Computed values

An O atom (neighbours Ga at 1.82 Å (which has 4 O), Ga at 1.89 Å (4 O), In at 2.24 Å (6 O); 1.53 Å from the defect) at an O vacancy (charge +2; the missing O was bonded to 2 Ga and 1 Zn; nearest metals Ga at 1.9 Å, Ga at 2.0 Å, Zn at 2.7 Å, Zn at 2.8 Å and Zn at 3.2 Å) in a-InGaZnO4 cooled at a rate of 3 × 10¹² K/s was studied in HSE06 on r²SCAN geometries (remark: such values missed their lab check; a learned potential made the glass), where its ¹⁷O quadrupolar coupling constant C_Q equals 3.68 MHz and its electric field gradient asymmetry parameter equals 0.38.